| compound | space group | case | theory | result |
|---|---|---|---|---|
| Y2CuGaGe2 | P-6m2 | - | r2SCAN | lowest plasma frequency ωp along any direction 1.71 eV; max. eigenvalue of the ωp tensor 5.17 eV; plasma frequency along the a axis 5.17 eV; b-axis plasma frequency 5.17 eV; intraband plasma frequency for c-axis polarisation 1.71 eV; rms group velocity of electrons at the Fermi energy 5.79 10⁵ m/s |
| ErAl3(BO3)4 | R32 | - | PBEsol, with HSE06's band energies | weighted electron mobility μ(m*_DOS/me)^(3/2) 29 cm²/Vs; weighted hole mobility μ(m*_DOS/me)^(3/2) 16 cm²/Vs; basal-plane hole mobility (tetragonal, trigonal or hexagonal crystal) 0.0 cm²/Vs; electron mobility along [001] (tetragonal) or [0001] (trigonal or hexagonal) 6 cm²/Vs; ambipolar mobility 0.23 cm²/Vs |
| Sr-Pd-Sn compound SrPd₂Sn₄ | Cmcm | (1 0 1) surface plane | r2SCAN+rVV10 | surface energy σ 1.0 J/m² |
| Mg₂HgCdS₄ (magnesium mercury cadmium sulfide) | I-42m | (1 1 0) surface plane | r2SCAN+rVV10 | surface energy σ 0.6 J/m² |